Computed values

Compound & Symmetry & Case & Functional & Remark & Result \\
\hline
(10-10) AlCCrTa surface & P63mc, hexagonal & t_film = 5.1 Å & r²SCAN & - & work function 4.47 eV \\
(110) Heusler DyPd2Sn surface & - & t_film = 7.1 Å & GGA-PBEsol & - & density of states within about 0.2 eV of the Fermi level 2.091 states/eV per atom; largest spin moment on one atom 4.747 μB \\
(110) GeIn2STe2 surface & I4mm, tetragonal & t_film = 8.9 Å & SG4 & doubtful: it includes the strain energy of another functional's geometry & surface energy 0.22 J/m2 \\
La2Mn2Rh3B4 & Fmmm & - & r²SCAN & - & net magnetic moment 0.29 μB/atom \\
In4GaAs4Sb & Cm & (010) surface, 8.6 Å film & HISS & - & electron affinity 3.72 eV \\
Br6HfLi2 & P-31m, trigonal & two-dimensional crystal, 1 monolayer & rev-vdW-DF2 & - & formation energy -1.70 eV/atom \\
ordered Cd0.75Zn0.25S0.75Te0.25 & R3m, rhombohedral & - & PET-MAD-S 1.6 (machine-learned potential) & - & elastic constant C44 16.35 GPa; Poisson's ratio (Hill average) 0.351; longitudinal speed of sound in a polycrystal 4.015 km/s; transverse speed of sound in a polycrystal 1.923 km/s; elastic Debye temperature 217.4 K \\
(110) Al2NiRu2 surface & I4mm, tetragonal & t_film = 4.2 Å & r²SCAN & - & work function 4.75 eV \\
(110) N2OTaY surface & Pmc21, orthorhombic & t_film = 9.4 Å & HSEsol & - & electron affinity 3.05 eV \\
In8Ga4Sb5P7 & C2 & - & HSE & doubtful: it includes the strain energy of another functional's geometry & formation energy -0.26 eV/atom \\
GeHfO6Zn2 & R3, rhombohedral & - & HSEsol & - & calculated band gap 4.52 eV \\
HfNbSnTi & - & thin film exposing the (110) face, ~12 Å thick, outermost Sn replaced by In & GGA-PBEsol & - & calculated band gap 0.00 eV \\
(001) H4PtSr surface & Immm, orthorhombic & t_film = 7.0 Å & HSEsol & - & calculated smallest direct gap 2.964 eV \\
Ga4P3As & P2221 & Ge substituting for As, 1 in 4 & r²SCAN & doubtful & net spin moment of the cell 0.222 μB; largest spin moment on one atom 0.051 μB \\
(110) CoFeNi surface & P4/mmm, tetragonal & t_film = 3.5 Å & optPBE-vdW & - & density of states within about 0.2 eV of the Fermi level 1.334 states/eV per atom; spin polarisation near the Fermi level -71.31 %; largest spin moment on one atom 2.875 μB \\
AlIrRhW & I4/mmm, tetragonal & - & GGA-PBEsol & - & density of states within about 0.4 eV of the Fermi level 0.326 states/eV per atom; shear modulus (Hill average) 165.7 GPa; Young's modulus (Hill average) 415.4 GPa; highest zone-centre vibration of the computed cell 373.4 cm⁻¹; energy of mixing from WRh2Al and WIr2Al in the P4/mmm structure -7.924 meV/atom; Poisson's ratio (Hill average) 0.254 \\
(010) AsGa3NSb surface & Cm, monoclinic & t_film = 7.6 Å & r2SCAN+SOC & - & electron affinity 3.80 eV \\
Bi2GaHf3Zr3 & P-62m, hexagonal & - & r²SCAN & - & bulk modulus 112 GPa \\
(0001) CrRh3 surface & P63/mmc, hexagonal & t_film = 8.4 Å & PBEsol+SOC & doubtful: it includes the strain energy of another functional's geometry & surface energy 2.58 J/m2 \\
CoRuSc4 & I422, tetragonal & - & r²SCAN & - & density of states within about 0.4 eV of the Fermi level 0.935 states/eV per atom \\
(100) Ir2Si surface & Pnma, orthorhombic & t_film = 13.1 Å & TM & doubtful: it includes the strain energy of another functional's geometry & surface energy 3.00 J/m2 \\
CN3VW3 & P3m1, trigonal & - & GGA-PBEsol & - & density of states within about 0.2 eV of the Fermi level 0.429 states/eV per atom; shear modulus (Hill average) 213.5 GPa; Young's modulus (Hill average) 540.5 GPa; elastic constant C11 685.1 GPa; elastic constant C12 190.5 GPa; elastic constant C13 234.9 GPa \\
(100) AlLaPtSi2 surface & I4mm, tetragonal & t_film = 6.5 Å & r2SCAN+SOC & - & work function 3.94 eV \\
(11-20) Hf6InN surface & R-3, rhombohedral & t_film = 4.2 Å & optB88-vdW & - & density of states within about 0.2 eV of the Fermi level 1.128 states/eV per atom \\
potassium niobate & Pm, monoclinic & point defect As_Nb, 1 of 8 replaced & GGA-PBEsol & doubtful: the cells may differ in a second way, such as a distortion that only some of them made, so their differences needn't come from the stated change & calculated widest gap near the Fermi level 1.721 eV; calculated gap between filled and empty levels 1.721 eV \\
(010) Pb3S2Se surface & C2/c, monoclinic & t_film = 12.7 Å & optB86b-vdW & - & electron affinity 3.73 eV \\
Ge2Mn2Zr & - & thin film exposing the (100) face, thickness ≈ 8 Å, indices referred to the ordered cell, Ti substituted for the outermost Mn & GGA-PBEsol & - & density of states within about 0.2 eV of the Fermi level 0.777 states/eV per atom; spin polarisation near the Fermi level -11.49 %; largest spin moment on one atom 0.555 μB \\
Au3Ba2Ga4Ge & P-4m2, tetragonal & point defect Ge_Au^0 (4-fold site), simulation box of 30 atoms & r2SCAN+SOC & - & density of states within about 0.4 eV of the Fermi level 0.435 states/eV per atom \\
K2O3Pb2 & I213, cubic & - & evGW@r2SCAN & - & calculated widest gap near the Fermi level 2.739 eV; calculated gap between filled and empty levels 2.739 eV \\
Ga2Mn3Zn2 & C2/m, monoclinic & point defect He_i^0, simulation box of 28 atoms & r²SCAN & - & density of states within about 0.4 eV of the Fermi level 0.451 states/eV per atom; spin polarisation near the Fermi level -40.99 %; net spin moment of the cell 36.65 μB; largest spin moment on one atom 3.496 μB \\
Ir2Rh & Immm & Pd substituting for Rh, 1 in 9 & r²SCAN & - & lattice constant a 2.712 Å; lattice constant b 3.833 Å; lattice constant c 8.116 Å; mean distance from the doped site to its 12 nearest neighbours 2.729 Å; change in volume per atom 0.276 % \\
Cu2InSc2 & P4/mbm, tetragonal & - & r²SCAN & doubtful: the k-mesh, or the interpolation on it, may be too coarse & lattice constant a 7.181 Å; lattice constant c 3.474 Å \\